Computed values

## theta-alumina (C2/m, #12), pair made of aluminum-site hafnium and the hydrogen interstitial, charge -1, spin 1/2, on the Al site with 6 O at a mean 1.93 Å, about Cs symmetry, nucleus: Al with 4 O at 1.77 to 1.86 Å, 2.88 Å from the atom with the most spin
PBEsol on HSE06 geometries results
e²qQ/h of ²⁷Al: -4.76 MHz
atomic spin population (Voronoi partitioning): 0.194 electrons

## wurtzite aluminum nitride (P6_3mc, #186), pair made of nitrogen-site carbon and nitrogen-site carbon, charge -1, spin 1/2, about Cs symmetry, nucleus: Al with 2 N at 1.89 Å and 2 C at 1.94 to 1.97 Å, 1.97 Å from the atom with the most spin
PBEsol on HSE06 geometries results
e²qQ/h of ²⁷Al: -3.53 MHz
atomic spin population (Voronoi partitioning): 0.042 electrons